Computed values

crystal	symmetry	functional	formation energy [eV/atom]
cubic AgPdHf$_{2}$	Fm$\bar{3}$m	DFT-HSE06	-0.24
AsOBr	P4/nmm	HSE06+D3(BJ)	-0.73